DFT results

## gaseous Ni(CO)2(PH3), name: dicarbonyl(phosphine)nickel
B2GP-PLYP-D3(BJ)//ωB97X-D3(BJ) results
remark: not checked against measurements; the double hybrid and the other functionals disagree
vertical ionization energy: 9.25 eV
adiabatic ionization energy (AIE): 8.78 eV

## A-type lanthanum(III) oxide, Sr<sub>La</sub>, most favourable atomic arrangement for each defect charge
DFT (r2SCAN) results
remark: not checked against measurements
lowest eigenvalue of the elastic dipole tensor in charge state -1, with the Fermi level at the VBM (positive for lattice expansion): 0.0 eV
middle of the three eigenvalues of the elastic dipole P, charge state q = -1, Fermi level pinned at the VBM, P > 0 for expansion: 3.1 eV
largest eigenvalue of the defect force-dipole tensor at charge -1, with the Fermi level at the valence band edge (positive when the defect expands the lattice): 3.1 eV

## self-trapped-hole peroxide state (q = +2) in a-In-Ga-Zn-O with In:Ga:Zn = 5:1:6, on atoms within a few Å of an O site at the top of the valence band, originally bonded to Zn at 1.96 Å, Zn at 1.98 Å, Zn at 2.00 Å, In at 2.15 Å, Fermi level at the conduction band minimum, against the perfect film
DD-PBE0 results
remark: a learned potential made the glass; not checked against measurements, and a related check on crystals missed; one site in one model
E^f (q = +2): 3.50 eV

## amorphous TiO2 with 4.1 OH per nm², carrying the product of O-H* + Ru(tmm)(CO)3 → O-Ru(CO)3(tmm·H)*, reaction Ru(CO)3(tmm·H)* + H2 → RuH(CO)3(tmm·H)* + H* (with that H on an atom that held the fragment, and then RuC7H8O3 leaves to the gas), 1.46 nm² cell, gas at 10 Pa
transition-state theory on ωB97M-V//r2SCAN+rVV10 results
remark: not checked against measurements; a lower path may exist; one patch of a glass that a learned potential made
k<sub>B</sub> T² d ln k/dT for the reaction from the adsorbed state at 250 °C: 1.16 eV
decadic logarithm of the rate coefficient in s⁻¹ for reaction out of the adsorbed state at 250 °C: 0.9
log10 of the reverse rate constant in s⁻¹ at 250 °C: -0.7
log10 of the reactive uptake coefficient at 250 °C: -12.7

## fluorinated α-Al<sub>2</sub>O<sub>3</sub>(0001), θ(F) = 10.2 nm⁻², ligand transfer F* + HCl → Cl* + HF, which hands Cl to a top Al atom (originally bonded to 2 O and 2 F), 1.37 nm² slab cell
r2SCAN+rVV10 results
remark: the starting site has a lower form
zero-point correction to the adsorption energy before reaction: 0.08 eV
ZPE correction to the reaction energy (separated reactants → separated products): 0.04 eV

## the gas-phase dissociative ionization e⁻ + SiEt4 → SiEt3⁺ + C2H5 + 2 e⁻
r2SCAN-D4//ωB97X-D3(BJ) results
remark: not checked against measurements
thermodynamic threshold (T = 0 K): 9.47 eV

## SiH<sub>2</sub>Br<sub>2</sub>–TiSi<sub>2</sub>(131) adsorption system (Strukturbericht C54 substrate, Si/Ti termination, Miller indices in the a < b < c setting)
detailed balance with unit sticking on r2SCAN+rVV10//rev-vdW-DF2 results
remark: the same calculation in rev-vdW-DF2 missed its lab check on binding energies; an adsorbate has partly split; some starts fell apart, so it may be short-lived
log10 k<sub>des</sub>(200 °C) in s⁻¹: -3.5
log10 k<sub>des</sub>(300 °C) in s⁻¹: 0.0
log10 k<sub>des</sub>(400 °C) in s⁻¹: 2.5

## Si(CH<sub>3</sub>)(N(C(CH<sub>3</sub>)(NCH<sub>3</sub>))(CH<sub>3</sub>)) in the adsorbed state on the (111) face of Ir
rev-vdW-DF2 results
smallest bond length between N of the adsorbate and Ir of the surface: 2.09 angstrom
smallest bond length between Si of the adsorbate and Ir of the surface: 2.30 angstrom
r<sub>max</sub>(C–N), adsorbate-internal bonds: 1.49 angstrom
C–C bond length in the adsorbate: 1.50 angstrom
internal N-Si bond length of the adsorbate: 1.95 angstrom
internal Si-C bond length of the adsorbate: 1.88 angstrom

## clean W(110), surface W atom (bonded to 10 W, and to 2 C of the adsorbate; 0.1 Å above the adsorbate-free surface's top heavy atom; one of 3 alike) beside intact adsorbed thiophene, surface coverage 0.88 nm⁻²
PBEsol ΔSCF on r2SCAN+rVV10 geometries results
remark: its lab check passed, but had no case like this; at best metastable, as a reacted form is lower
Fermi-referenced W 4f7/2 XPS binding energy calibrated to a single measured peak: 31.22 eV
W 4f7/2 binding energy shift relative to the substrate peak: -0.17 eV

## vacancy-compensated Zn-doped Hf<sub>0.5</sub>Zr<sub>0.5</sub>O<sub>2</sub> (monoclinic, P21/c) with 3.12% Zn on cation sites and 1.56% vacancies on O sites, +2% biaxial strain relative to the polar phase's (001) plane, lowest-energy orientation for this phase, one Zr<sub>16</sub>Hf<sub>15</sub>ZnO<sub>63</sub> SQS cell
r2SCAN+rVV10 results
density: 7.773 g/cm³
effective polar phonon frequency: 346 cm-1

## amorphous oxide with a metal composition of In:Ga:Zn = 5:1:3, O atom (bonded to 2 In and 2 Zn at 1.94 to 2.26 Å), undefected host, quenched structure no. 4
HSE06 on r2SCAN geometries results
remark: such values missed their lab check; a learned potential made the glass
nuclear quadrupole coupling constant C_Q of ¹⁷O: -0.86 MHz

## slab model of the antipolar orthorhombic Pbca HfO<sub>2</sub> (100) surface (free-standing, 6 cation layers), top and bottom surfaces each with 1 additional O bonded as peroxide per 26 Å² in-plane cell, indices in the 10.0 × 5.2 × 5.0 Å basis
r2SCAN+rVV10 results
remark: not checked against measurements
mean bond length of peroxide O bound to 2 cations (at the surface): 2.21 Å
mean Bader charge of peroxide O bound to 2 cations (at the surface): -0.69 e

## amorphous In2O3, In atom (bonded to 5 O at 2.06 to 2.33 Å), defect-free, quenched sample 1
LAK on r2SCAN geometries results
remark: such values missed their lab check, which had only other elements; a learned potential made the glass
¹¹⁵In quadrupole coupling C_Q (eQV_zz/h): 102 MHz

## HF-mediated Sn–O bond scission in the SnO<sub>2</sub> model cluster Sn(OH)<sub>2</sub>F-OSn(OH)<sub>3</sub> in water, 3 additional explicit water molecules, 1 M etchant, pathway in which the metal first binds the incoming group
ωB97M-V/C-PCM//B3LYP-D4 results
remark: this method missed its lab check; includes the metal's uptake of water; the metal may hold too few waters; forms with a further bridge, which can be much lower, were left out
reactant-complex free energy at 25 °C, referenced to the free reactants: -96.4 kJ/mol
G<sub>rel</sub> of the 1st TS (Sn–F formation with 2-fold H transfer, 25 °C, separated reactants as reference): -75.5 kJ/mol
Gibbs free energy change from the separated reactants to the bond-intact intermediate bearing a new non-water ligand on the metal center at 25 °C: -129.9 kJ/mol
Gibbs free energy change from the separated reactants to the product complex at 25 °C: -109.3 kJ/mol

## the aqueous cleavage of the Ge-O bond of Ge(OH)3-OGe(OH)3 (a cluster model of GeO2) by NH2OH (by its O), 3 further explicit waters, etchant at 1 mol/L, associative path
ωB97M-V/C-PCM//B3LYP-D4 results
remark: this method missed its lab check
Gibbs free energy change from the separated reactants to the product complex at 25 °C: 23.1 kJ/mol

## Ga<sub>2</sub>O<sub>3</sub> with an amorphous structure, Ga atom (bonded to 5 O at 1.88 to 2.09 Å), undefected host, quenched structure no. 3
HSE06 on r2SCAN geometries results
remark: such values missed their lab check; a learned potential made the glass; the sign means little, as η is near 1
⁷¹Ga QCC (C_Q): -16.5 MHz